First-principles data

According to r²SCAN, BaZnSe2 in Pnma has a heat of formation of -1.58 eV/atom.